Calculated properties

r2SCAN + SOC gives YNi2B2 (C2/c) (r2SCAN structure, axes b < c < a) a mean Fermi velocity of 3.79 ×10⁵ m/s.
HSE06 hybrid DFT gives pyrochlore bismuth iridate (r2SCAN-relaxed structure) a mean Fermi velocity of 4.37 ×10⁵ m/s.
r2SCAN meta-GGA gives La4Si4I3 (#12) (r2SCAN-optimized geometry with lattice parameters b < c < a) (remark: without dispersion, so weakly bound layers or chains may lie too far apart) a mean Fermi velocity of 4.10 ×10⁵ m/s.
LAK predicts that LaAg3Al2 (#191) (r2SCAN-relaxed structure) has a mean Fermi velocity of 5.70 ×10⁵ m/s.
r2SCAN meta-GGA gives PbTaSe2 (#187) (r2SCAN-relaxed structure) (remark: the lattice has imaginary phonons at 295 K in one or more functionals) a mean Fermi velocity of 7.72 ×10⁵ m/s.
HSE06 hybrid DFT gives ZrCo2Si2 (I4/mmm) (r2SCAN structure) a mean Fermi velocity of 6.59 ×10⁵ m/s.
r2SCAN meta-GGA gives SrAu2Al2 (#129) (r2SCAN-relaxed structure) a mean Fermi velocity of 7.08 ×10⁵ m/s.
r2SCAN + SOC predicts that L12 Mg3In (Pm-3m) (r2SCAN structure) has a mean Fermi velocity of 11.8 ×10⁵ m/s.